First-principles data

crystal  system  functional  remark  result
amorphous SiO2 with 4.1 OH per 100 Å² of surface  reaction O-H* + Mo(C6H6)2 → O-Mo(C6H6)(C6H6·H)* at a full inhibitor layer of bis(dimethylamino)dimethylsilane (bound by SiMe2(NMe2)2 + H* → SiC4H12N* + C2H7N; 2.1 per nm²), surface cell area 1.45 nm²  r2SCAN+rVV10  not checked against measurements; a structure isn't fully relaxed; one patch of a glass that a learned potential made; the slab has a lower form  apparent activation energy relative to the separated reactants 1.69 eV; change in transition-state energy on inhibition, inhibited minus uninhibited, most favourable site on each surface 1.69 eV; adsorbed-product state energy with respect to the isolated reactants 0.99 eV
amorphous HfO2 with 6.7 OH per 100 Å² of surface  reaction [C5H7O2]* + Hf(MeCp)2Me(OMe) → Me* + [C5H7O2]Hf(MeCp)2(OMe)* (Hf(MeCp)2Me(OMe) = methoxo(methyl)bis(methylcyclopentadienyl)hafnium) at a full inhibitor layer of acetylacetone (enol) (bound by Hacac + OH* → C5H7O2* + H2O; 3.3 per nm²), less one molecule per cell,, surface cell area 1.19 nm²  HSE06-D3(BJ)//r2SCAN+rVV10  not checked against measurements; one patch of a glass that a learned potential made  apparent activation energy relative to the separated reactants 1.49 eV; reaction barrier from the adsorbed state 2.42 eV
pristine Ru(0001)  reaction Ru(chd)(CO)3 → Ru(chd)(CO)3* (between the inhibitors; Ru(chd)(CO)3 = tricarbonyl(1,3-cyclohexadiene)ruthenium) at a full inhibitor layer of trimethoxy(propyl)silane (bound by Si(nPr)(OMe)3 → SiC6H15O3* + ½ H2; 1.9 per nm²), surface cell area 1.57 nm²  rev-vdW-DF2//r2SCAN+rVV10  not checked against measurements; the inhibitors move aside, over an unknown barrier; the top may be a constrained point on the way into the layer  apparent activation energy relative to the separated reactants 0.93 eV; reaction barrier from the adsorbed state 1.51 eV
amorphous Al2O3 with 7.2 OH per nm²  reaction O-H* + Hf(NMe2)4 → O-Hf(NMe2)3* + HNMe2 (Hf(NMe2)4 = tetrakis(dimethylamido)hafnium) at a full inhibitor layer of (dimethylamino)trimethylsilane (bound by SiMe3(NMe2) + H* → SiC3H9* + C2H7N; 2.7 per nm²), 1.11 nm² cell  optB88-vdW//r2SCAN+rVV10  not checked against measurements; one patch of a glass that a learned potential made; the slab has a lower form  apparent activation energy relative to the separated reactants 0.85 eV; reaction barrier from the adsorbed state 1.91 eV; adsorbed-product state energy with respect to the isolated reactants 0.38 eV; reaction energy between isolated reactants and isolated products 0.53 eV
pristine W(110)  reaction MoO2Cl2 → MoO2Cl* + Cl* at a full inhibitor layer of pyridine (bound by pyridine → C5H4N* + ½ H2; 4.7 per nm²), surface cell area 1.48 nm²  rev-vdW-DF2//r2SCAN+rVV10  not checked against measurements; the inhibitors move aside, over an unknown barrier; the top may be a constrained point on the way into the layer  apparent activation energy relative to the separated reactants 0.33 eV
amorphous Si3N4 with 4.3 NH2 and 4.3 NH per 100 Å² of surface  reaction [C2H4S2]H* + HfCl4 → [C2H4S2]HfCl3* + HCl at a full inhibitor layer of 1,2-ethanedithiol (bound by ethanedithiol + NH2* → C2H5S2* + NH3; 3.4 per nm²), less one molecule per cell,, surface cell area 1.16 nm²  r2SCAN+rVV10  not checked against measurements; a lower path may exist; its edge-sharing tetrahedra may be unusually reactive; one patch of a glass that a learned potential made; the reference layer relaxed to a lower form; the slab has a lower form  apparent activation energy relative to the separated reactants 0.19 eV; reaction barrier from the adsorbed state 1.42 eV
bare Cu(111)  reaction HfCl4 → HfCl3* + Cl* at a full inhibitor layer of 1,3-dimethylimidazol-2-ylidene (bound by IMe → C5H7N2* + ½ H2; 3.4 per nm²), less one molecule per cell,, 1.48 nm² cell  optB88-vdW//r2SCAN+rVV10  not checked against measurements; the inhibitors move aside, over an unknown barrier  apparent activation energy relative to the separated reactants -0.44 eV; reaction barrier from the adsorbed state 0.42 eV; change in transition-state energy on inhibition, inhibited minus uninhibited, most favourable site on each surface 0.26 eV; adsorbed-product state energy with respect to the isolated reactants -0.85 eV
pristine Mo(110)  reaction Mo(PhEt)2 → C16H19Mo* + H* (by C-H scission; Mo(PhEt)2 = bis(ethylbenzene)molybdenum) at a full inhibitor layer of bis(dimethylamino)dimethylsilane (bound by SiMe2(NMe2)2 → SiC6H17N2* + ½ H2; 2.0 per nm²), less one molecule per cell,, surface cell area 1.54 nm²  r2SCAN+rVV10  not checked against measurements; a spectator ligand has slipped on or left its metal; a structure isn't fully relaxed  apparent activation energy relative to the separated reactants -1.85 eV; change in transition-state energy on inhibition, inhibited minus uninhibited, most favourable site on each surface 1.68 eV; adsorbed-product state energy with respect to the isolated reactants -2.34 eV
clean TiN(100) surface  reaction Mo(NtBu)2(NMe2)2 → Mo(NtBu)2(NMe2)* + NMe2* (Mo(NtBu)2(NMe2)2 = bis(tert-butylimido)bis(dimethylamido)molybdenum) at a full inhibitor layer of butanal (bound by butanal → C4H7O* + ½ H2; 5.6 per nm²), surface cell area 1.78 nm²  rev-vdW-DF2//r2SCAN+rVV10  not checked against measurements; from a constrained structure, not a true saddle; the inhibitors move aside, over an unknown barrier  apparent activation energy relative to the separated reactants 4.30 eV; change in transition-state energy on inhibition, inhibited minus uninhibited, most favourable site on each surface 6.48 eV
hydrogenated amorphous silicon nitride (SiN:H) with 20% H (modelled as Si44N62H26)  reaction Si-H + NH3 → Si-NH2 + H2 of one molecule with one Si-H bond, at one 1.48 Å bond picked for a low transition state, with the attacked Si bonded to H at 1.48, N at 1.78, N at 1.81 and N at 1.82 Å, and the leaving H to 1 Si  PBE0-D3(BJ) on r2SCAN+rVV10 geometries  barely checked against measurements; the glass is a bond-switching model; probably about 0.2 eV too low, to judge by coupled cluster on molecules  TS energy (relative to the isolated molecule and bare glass) 0.77 eV; E_TS − E(lowest state of the molecule beside the bond) 1.45 eV
hydroxylated monoclinic ZrO2(-111), with 4.5 bridging OH per nm²  reaction O-H* + butanal → O-(butanal·H)*, 1.33 nm² cell  optB88-vdW//r2SCAN+rVV10  r2SCAN+rVV10 missed its lab check on barriers  apparent activation energy relative to the separated reactants -0.46 eV